Simulation summary

| compound | space group | case | method | remark | A_iso(²⁹Si) [MHz] | ²⁹Si dipolar hyperfine coupling T (A∥ = a_iso + 2T) [MHz] |
|---|---|---|---|---|---|---|
| diamond cubic Si | Fd-3m | Ga on Si's site next to a vacancy of Si, charge -1, spin 1, about C3v symmetry, nucleus: Si with 4 Si at 2.36 to 2.37 Å, 3.98 Å from the atom with the most spin, mean of 3 alike | DD-PBE0 on HSE06 geometries | the isotropic part lacks core polarization | -9.99 | -1.63 |
| β-Si3N4 | P63/m | interstitial Ti, charge +2, spin 1, about S6 symmetry, nucleus: Si with 4 N at 1.72 to 1.75 Å, 4.54 Å from the atom with the most spin, mean of 6 alike | HSE06 | the isotropic part lacks core polarization | -0.33 | -0.14 |
| 4H-carborundum | - | silicon-site nickel, 4H polytype, charge +1, spin 1/2, on the hexagonal site of Si, about Cs symmetry, nucleus: Si with 4 C at 1.87 to 1.90 Å, 3.13 Å from the atom with the most spin | DD-PBE0 on HSE06 geometries | the isotropic part lacks core polarization | -14.0 | -1.96 |
| zinc-blende Si0.5Ge0.5 | - | silicon-site nitrogen, an ordered alloy, charge 0, spin 1/2, about Td symmetry, nucleus: Si with 4 Ge at 2.40 to 2.42 Å, 6.2 Å from the atom with the most spin, mean of 12 alike | r2SCAN on HSE06 geometries | the isotropic part lacks core polarization | -12.8 | -0.71 |
| monoclinic hafnium(IV) oxide | P2_1/c | defect pair of oxygen-site carbon and hafnium-site silicon, charge +1, spin 1/2, on the O site with 4 Hf at a mean 2.20 Å, about C1 symmetry, nucleus: Si with 3 O at 1.64 to 1.67 Å and 1 C at 1.85 Å, part of the defect, 1.85 Å from the atom with the most spin | DD-PBE0 on HSE06 geometries | this charge is never the stable one; the isotropic part lacks core polarization | 41.0 | -3.32 |
| α-quartz silicon(IV) oxide | P3_221 | silicon interstitial, charge +3, spin 1/2, about C1 symmetry, nucleus: Si with 4 O at 1.58 to 1.79 Å, part of the defect, 3.64 Å from the atom with the most spin | r2SCAN on HSE06 geometries | this charge is never the stable one; the isotropic part lacks core polarization | -9.54 | -1.23 |
| disilicon dinitride oxide (Si2N2O) | Cmc2_1 | defect pair of a nitrogen antisite on the oxygen site and a vacant oxygen site, charge +2, spin 1/2, about Cs symmetry, nucleus: Si with 4 N at 1.68 to 1.75 Å, 1.68 Å from the atom with the most spin, mean of 2 alike | DD-PBE0 on HSE06 geometries | the isotropic part lacks core polarization | 35.7 | -1.04 |
| ordered Hf0.5Zr0.5O2 | Pc | hafnium-site silicon, polar orthorhombic phase, Hf and Zr in alternate (001) planes, charge -1, spin 1/2, about C1 symmetry, nucleus: Si with 3 O at 1.67 to 1.70 Å, part of the defect and with the most spin | PBEsol on HSE06 geometries | the isotropic part lacks core polarization | -1558 | -52.0 |